At the MACE-MPA-0 (machine-learned potential) level, ordered Ge0.75Si0.25 (R3m, #160) (+2% biaxial strain in the (0001) plane, other dimensions held) shows a strain energy of 9.891 meV atom⁻¹ and a ⟨σ∥⟩ (tension positive) of 3.334 GPa.
At the LDA level, alpha-Ge3N4 (+2.4% biaxial strain in the (11-20) plane) shows a strain energy of 15.18 meV atom⁻¹ and a ⟨σ∥⟩ (tension positive) of 8.309 GPa.
According to GFN1-xTB (tight binding), B2NP (P-4m2) (+1.2% biaxial strain in the (110) plane) has a strain energy of 3.837 meV atom⁻¹ and a ⟨σ∥⟩ (tension positive) of 5.750 GPa.
At the r²SCAN+D3(BJ) level, CdHg3O4 (Pm) (+1% biaxial strain in the (010) plane) shows a strain energy of 1.433 meV atom⁻¹ and a ⟨σ∥⟩ (tension positive) of 1.454 GPa.
At the EAM (force field) level, the Zr-Mo-Au compound Zr2MoAu (Fm-3m, #225) (+2% biaxial strain in the (001) plane) shows a strain energy of 1.290 meV atom⁻¹ and a ⟨σ∥⟩ (tension positive) of 0.643 GPa.
According to GFN1-xTB (tight binding), 3C-SiC (F-43m, #216) (+0.5% biaxial strain in the (111) plane) has a strain energy of 0.860 meV atom⁻¹ and a ⟨σ∥⟩ (tension positive) of 2.440 GPa.
According to Stillinger-Weber (force field), sphalerite ZnSe (-1.5% uniaxial strain along [111]) has a strain energy of 1.230 meV atom⁻¹ and a stress along the uniaxial loading direction (positive for tension) of -1.142 GPa.
According to TPSS, cubic Na3Sb (-1% uniaxial strain along [001]) has a strain energy of 0.236 meV atom⁻¹ and a stress along the uniaxial loading direction (positive for tension) of -0.116 GPa.
According to MACE-MPA-0 (machine-learned potential), Ti2VMoN2 (titanium vanadium molybdenum nitride) (Imm2, #44) (-1% uniaxial strain along [001]) has a strain energy of 0.392 meV atom⁻¹ and a stress along the uniaxial loading direction (positive for tension) of -1.052 GPa.
At the LDA level, 2H-WS2 (P63/mmc, #194) (+2.25% uniaxial strain along [11-20], other dimensions held) shows a strain energy of 6.459 meV atom⁻¹ and a stress along the uniaxial loading direction (positive for tension) of 5.448 GPa.
According to rVV10, MgSnO3 (magnesium tin oxide) (P21/m, #11) (+3% biaxial strain in the (001) plane, other dimensions held) has a strain energy of 14.62 meV atom⁻¹ and a ⟨σ∥⟩ (tension positive) of 5.186 GPa.
According to PBEsol, high-pressure clinoenstatite (MgSiO3) (C2/c) (-2.25% biaxial strain in the (001) plane) has a strain energy of 7.846 meV atom⁻¹ and a ⟨σ∥⟩ (tension positive) of -5.806 GPa.
According to PET-MAD-S 1.6 (machine-learned potential), zinc-blende CdTe (+0.5% uniaxial strain along [111]) has a strain energy of 0.019 meV atom⁻¹ and a stress along the uniaxial loading direction (positive for tension) of 0.129 GPa.
According to r²SCAN+D3(BJ), ZrTi2Se6 (zirconium titanium selenide) (R-3, #148) (+4.5% biaxial strain in the (0001) plane) has a strain energy of 37.31 meV atom⁻¹ and a ⟨σ∥⟩ (tension positive) of 5.454 GPa.
According to r2SCAN, ZrTi2Pt3Si3 (P3m1) (-2% biaxial strain in the (0001) plane) has a strain energy of 14.38 meV atom⁻¹ and a ⟨σ∥⟩ (tension positive) of -6.675 GPa.
At the CHGNet 0.3.0 (machine-learned potential) level, wurtzite InP (-1.6% biaxial strain in the (11-20) plane) shows a strain energy of 1.091 meV atom⁻¹ and a ⟨σ∥⟩ (tension positive) of -0.374 GPa.